Calculated properties

reaction Mo(N(CH3)2)4(g) + 4 SiH2I2(g) → MoSi2(s) + 2 SiI4(g) + 4 CH3NCH2(g) + 6 H2(g) by rev-vdW-DF2 (remark: this method missed its lab check, putting depositions too far uphill) -> reaction energy without zero-point or thermal corrections 1.42 eV, Gibbs free energy of reaction at 200 °C and 1 bar partial pressure of each gas -3.42 eV, Gibbs free energy of reaction at 300 °C and 1 bar partial pressure of each gas -4.26 eV, Gibbs free energy of reaction at 400 °C and 1 bar partial pressure of each gas -5.12 eV
reaction Mo((CH3)3CN)2(N(CH3)2)2(g) + 14 N2H4(g) → Mo(s) + HN(CH3)2(g) + CH3NCH2(g) + 8 HCN(g) + 22 NH3(g) by RPBE//rev-vdW-DF2 (remark: this method missed its lab check, putting depositions too far uphill) -> reaction energy without zero-point or thermal corrections -10.05 eV, Gibbs free energy of reaction at 200 °C and 1 bar partial pressure of each gas -24.05 eV, Gibbs free energy of reaction at 300 °C and 1 bar partial pressure of each gas -26.63 eV, Gibbs free energy of reaction at 400 °C and 1 bar partial pressure of each gas -29.22 eV
the reaction Ru(PF3)5(g) + 15 H2O(g) → Ru(s) + 15/2 O2(g) + 5 PH3(g) + 15 HF(g) by rev-vdW-DF2 (remark: this method missed its lab check, putting depositions too far uphill) -> reaction energy without zero-point or thermal corrections 45.68 eV, Gibbs free energy of reaction at 200 °C and 1 bar partial pressure of each gas 35.69 eV, Gibbs free energy of reaction at 300 °C and 1 bar partial pressure of each gas 34.01 eV, Gibbs free energy of reaction at 400 °C and 1 bar partial pressure of each gas 32.32 eV
reaction Nb(CH3)3Cl2(g) + 3/2 Si2H6(g) → NbSi2(s) + SiCl2(g) + 3 H2(g) + 3 CH4(g) by r2SCAN+rVV10//rev-vdW-DF2 (remark: this method missed its lab check, putting depositions too far uphill) -> reaction energy without zero-point or thermal corrections -3.28 eV, Gibbs free energy of reaction at 200 °C and 1 bar partial pressure of each gas -5.41 eV, Gibbs free energy of reaction at 300 °C and 1 bar partial pressure of each gas -5.85 eV, Gibbs free energy of reaction at 400 °C and 1 bar partial pressure of each gas -6.29 eV
reaction Rh(CH2CHCHCH2)Cp(g) + 47/4 O2(g) → Rh(s) + 9 CO2(g) + 11/2 H2O(g) by rev-vdW-DF2 (remark: this method missed its lab check, putting depositions too far uphill) -> reaction energy without zero-point or thermal corrections -50.04 eV, Gibbs free energy of reaction at 200 °C and 1 bar partial pressure of each gas -50.60 eV, Gibbs free energy of reaction at 300 °C and 1 bar partial pressure of each gas -50.79 eV, Gibbs free energy of reaction at 400 °C and 1 bar partial pressure of each gas -50.99 eV
reaction 2 Ni(acac)2(g) + 1/2 Si2Cl6(g) + 31/2 H2(g) → Ni2Si(s) + 10 C2H4(g) + 3 HCl(g) + 8 H2O(g), acac: acetylacetonate by r2SCAN+rVV10//rev-vdW-DF2 (remark: this method missed its lab check, putting depositions too far uphill) -> reaction energy without zero-point or thermal corrections 2.01 eV, Gibbs free energy of reaction at 200 °C and 1 bar partial pressure of each gas -0.56 eV, Gibbs free energy of reaction at 300 °C and 1 bar partial pressure of each gas -1.44 eV, Gibbs free energy of reaction at 400 °C and 1 bar partial pressure of each gas -2.25 eV
reaction CoCp(CO)2(g) + 4 SiH3Cl(g) → CoSi2(s) + 2 SiCl2(g) + 5/2 C2H2(g) + 2 CO(g) + 6 H2(g) by optB88-vdW//rev-vdW-DF2 (remark: this method missed its lab check, putting depositions too far uphill) -> reaction energy without zero-point or thermal corrections 7.95 eV, Gibbs free energy of reaction at 200 °C and 1 bar partial pressure of each gas 2.56 eV, Gibbs free energy of reaction at 300 °C and 1 bar partial pressure of each gas 1.56 eV, Gibbs free energy of reaction at 400 °C and 1 bar partial pressure of each gas 0.56 eV
reaction WOF4(g) + 5/3 Si3H8(g) → WSi2(s) + 2 SiF2(g) + SiO(g) + 20/3 H2(g) by r2SCAN+rVV10//rev-vdW-DF2 (remark: this method missed its lab check, putting depositions too far uphill) -> reaction energy without zero-point or thermal corrections 0.46 eV, Gibbs free energy of reaction at 200 °C and 1 bar partial pressure of each gas -3.74 eV, Gibbs free energy of reaction at 300 °C and 1 bar partial pressure of each gas -4.53 eV, Gibbs free energy of reaction at 400 °C and 1 bar partial pressure of each gas -5.32 eV
reaction Ru(cymene)(tmm)(g) → Ru(s) + 9 C(s) + 5 CH4(g), cymene: p-cymene, tmm: trimethylenemethane by rev-vdW-DF2 (remark: this method missed its lab check, putting depositions too far uphill) -> reaction energy without zero-point or thermal corrections -5.51 eV, Gibbs free energy of reaction at 200 °C and 1 bar partial pressure of each gas -8.14 eV, Gibbs free energy of reaction at 300 °C and 1 bar partial pressure of each gas -8.62 eV, Gibbs free energy of reaction at 400 °C and 1 bar partial pressure of each gas -9.08 eV
the reaction PtF6(g) + 3 SiH3CH3(g) → PtSi(s) + 2 SiF3CH3(g) + 9/2 H2(g) + CH3(g) by r2SCAN+rVV10//rev-vdW-DF2 (remark: this method missed its lab check, putting depositions too far uphill) -> reaction energy without zero-point or thermal corrections -16.99 eV, Gibbs free energy of reaction at 200 °C and 1 bar partial pressure of each gas -19.02 eV, Gibbs free energy of reaction at 300 °C and 1 bar partial pressure of each gas -19.40 eV, Gibbs free energy of reaction at 400 °C and 1 bar partial pressure of each gas -19.78 eV
reaction 3/2 [RhCl3]2(g) + 17/6 Si3H8(g) → Rh3Si4(s) + 9/2 SiCl2(g) + 34/3 H2(g) by optB88-vdW//rev-vdW-DF2 (remark: this method missed its lab check, putting depositions too far uphill) -> reaction energy without zero-point or thermal corrections -11.20 eV, Gibbs free energy of reaction at 200 °C and 1 bar partial pressure of each gas -17.84 eV, Gibbs free energy of reaction at 300 °C and 1 bar partial pressure of each gas -19.07 eV, Gibbs free energy of reaction at 400 °C and 1 bar partial pressure of each gas -20.30 eV
reaction Ir(C2H4)2Cp(g) + 9 NH3(g) → Ir(s) + 9 HCN(g) + 31/2 H2(g) by optB88-vdW//rev-vdW-DF2 (remark: this method missed its lab check, putting depositions too far uphill) -> reaction energy without zero-point or thermal corrections 17.12 eV, Gibbs free energy of reaction at 200 °C and 1 bar partial pressure of each gas 4.45 eV, Gibbs free energy of reaction at 300 °C and 1 bar partial pressure of each gas 2.54 eV, Gibbs free energy of reaction at 400 °C and 1 bar partial pressure of each gas 0.58 eV
reaction 3 MoCl4(g) + 7/2 SiH2I2(g) → Mo3Si(s) + 5/2 SiCl2(g) + 7 HCl(g) + 7 I(g) by optB88-vdW//rev-vdW-DF2 (remark: this method missed its lab check, putting depositions too far uphill) -> reaction energy without zero-point or thermal corrections 12.90 eV, Gibbs free energy of reaction at 200 °C and 1 bar partial pressure of each gas 7.58 eV, Gibbs free energy of reaction at 300 °C and 1 bar partial pressure of each gas 6.49 eV, Gibbs free energy of reaction at 400 °C and 1 bar partial pressure of each gas 5.42 eV
reaction Ir(CH2CHCH2)3(g) → Ir(s) + 21/4 C(s) + 15/4 CH4(g) by optB88-vdW//rev-vdW-DF2 (remark: this method missed its lab check, putting depositions too far uphill) -> reaction energy without zero-point or thermal corrections -5.63 eV, Gibbs free energy of reaction at 200 °C and 1 bar partial pressure of each gas -7.36 eV, Gibbs free energy of reaction at 300 °C and 1 bar partial pressure of each gas -7.69 eV, Gibbs free energy of reaction at 400 °C and 1 bar partial pressure of each gas -8.00 eV
reaction 3 Mo(s) + SiH4(g) → Mo3Si(s) + 2 H2(g) by rev-vdW-DF2 (remark: not checked against measurements) -> reaction energy without zero-point or thermal corrections -1.44 eV, Gibbs free energy of reaction at 200 °C and 1 bar partial pressure of each gas -1.94 eV, Gibbs free energy of reaction at 300 °C and 1 bar partial pressure of each gas -2.03 eV, Gibbs free energy of reaction at 400 °C and 1 bar partial pressure of each gas -2.13 eV
reaction Sc(Me-amd)3(g) + 3 Al(CH3)3(g) → Al3Sc(s) + 3 CH3CHNCH3(g) + 9/2 C2H4(g) + 3 HCN(g) + 6 H2(g), Me-amd: N,N'-dimethylacetamidinate by r2SCAN+rVV10//rev-vdW-DF2 (remark: this method missed its lab check, putting depositions too far uphill) -> reaction energy without zero-point or thermal corrections 14.14 eV, Gibbs free energy of reaction at 200 °C and 1 bar partial pressure of each gas 5.38 eV, Gibbs free energy of reaction at 300 °C and 1 bar partial pressure of each gas 3.86 eV, Gibbs free energy of reaction at 400 °C and 1 bar partial pressure of each gas 2.34 eV
reaction 7/6 Al(CH3)3(g) + TiI4(g) → TiAl(s) + 1/6 AlI3(g) + 7/2 CH3I(g) by RPBE//rev-vdW-DF2 (remark: this method missed its lab check, putting depositions too far uphill) -> reaction energy without zero-point or thermal corrections 3.24 eV, Gibbs free energy of reaction at 200 °C and 1 bar partial pressure of each gas 2.64 eV, Gibbs free energy of reaction at 300 °C and 1 bar partial pressure of each gas 2.51 eV, Gibbs free energy of reaction at 400 °C and 1 bar partial pressure of each gas 2.39 eV
reaction 4 Ru(acac)3(g) + 26 Al(CH3)2Cl(g) + 12 H2(g) → Ru4Al13(s) + 13 Al(CH3)Cl2(g) + 6 CH3CCC(CH3)O(g) + 6 CH3CHO(g) + 6 CH3CCH(g) + 39 CH3(g) + 12 H2O(g), acac: acetylacetonate by RPBE//rev-vdW-DF2 (remark: this method missed its lab check, putting depositions too far uphill) -> reaction energy without zero-point or thermal corrections 72.37 eV, Gibbs free energy of reaction at 200 °C and 1 bar partial pressure of each gas 39.36 eV, Gibbs free energy of reaction at 300 °C and 1 bar partial pressure of each gas 33.12 eV, Gibbs free energy of reaction at 400 °C and 1 bar partial pressure of each gas 26.97 eV
the reaction 2 RuCl4(g) + 3 SiHCl3(g) + 7 H2(g) → Ru2Si3(s) + 17 HCl(g) by rev-vdW-DF2 (remark: this method missed its lab check, putting depositions too far uphill) -> reaction energy without zero-point or thermal corrections -0.19 eV, Gibbs free energy of reaction at 200 °C and 1 bar partial pressure of each gas -3.38 eV, Gibbs free energy of reaction at 300 °C and 1 bar partial pressure of each gas -4.04 eV, Gibbs free energy of reaction at 400 °C and 1 bar partial pressure of each gas -4.70 eV
reaction Co(acac)3(g) + 2 SiHCl3(g) + 3/2 H2(g) → CoSi(s) + SiCl4(g) + 6 C2H4(g) + 3 CO2(g) + 2 HCl(g), acac: acetylacetonate by r2SCAN+rVV10//rev-vdW-DF2 (remark: this method missed its lab check, putting depositions too far uphill) -> reaction energy without zero-point or thermal corrections 5.53 eV, Gibbs free energy of reaction at 200 °C and 1 bar partial pressure of each gas -0.39 eV, Gibbs free energy of reaction at 300 °C and 1 bar partial pressure of each gas -1.55 eV, Gibbs free energy of reaction at 400 °C and 1 bar partial pressure of each gas -2.69 eV
reaction 5 TaF5(g) + 37/4 SiHCl3(g) + 37/4 H2(g) → Ta5Si3(s) + 25/4 SiF4(g) + 111/4 HCl(g) by r2SCAN+rVV10//rev-vdW-DF2 (remark: this method missed its lab check, putting depositions too far uphill) -> reaction energy without zero-point or thermal corrections 10.99 eV, Gibbs free energy of reaction at 200 °C and 1 bar partial pressure of each gas 4.95 eV, Gibbs free energy of reaction at 300 °C and 1 bar partial pressure of each gas 3.69 eV, Gibbs free energy of reaction at 400 °C and 1 bar partial pressure of each gas 2.44 eV
reaction 51/13 Al3Ta(s) + Ta(N(CH3)2)5(g) → 22/13 Al4C3(s) + 5 AlN(s) + 64/13 TaC(s) + 15 H2(g) by RPBE//rev-vdW-DF2 (remark: this method missed its lab check, putting depositions too far uphill) -> reaction energy without zero-point or thermal corrections -8.37 eV, Gibbs free energy of reaction at 200 °C and 1 bar partial pressure of each gas -19.08 eV, Gibbs free energy of reaction at 300 °C and 1 bar partial pressure of each gas -20.59 eV, Gibbs free energy of reaction at 400 °C and 1 bar partial pressure of each gas -22.15 eV
reaction Ni(CO)4(g) + SiH3N(CH3)2(g) → NiSi(s) + CH3NCH2(g) + 4 CO(g) + 2 H2(g) by r2SCAN+rVV10//rev-vdW-DF2 (remark: this method missed its lab check, putting depositions too far uphill) -> reaction energy without zero-point or thermal corrections 3.45 eV, Gibbs free energy of reaction at 200 °C and 1 bar partial pressure of each gas -0.07 eV, Gibbs free energy of reaction at 300 °C and 1 bar partial pressure of each gas -0.71 eV, Gibbs free energy of reaction at 400 °C and 1 bar partial pressure of each gas -1.35 eV
net ALD reaction Ti(C$_{6}$H$_{6}$)$_{2}$(g) + 2/3 Si$_{3}$H$_{8}$(g) → TiSi$_{2}$(s) + 8/3 H$_{2}$(g) + 2 C$_{6}$H$_{6}$(g) by r2SCAN+rVV10//rev-vdW-DF2 (remark: this method missed its lab check, putting depositions too far uphill) -> reaction energy without zero-point or thermal corrections -1.93 eV, Gibbs free energy of reaction at 200 °C and 1 bar partial pressure of each gas -3.54 eV, Gibbs free energy of reaction at 300 °C and 1 bar partial pressure of each gas -3.85 eV, Gibbs free energy of reaction at 400 °C and 1 bar partial pressure of each gas -4.17 eV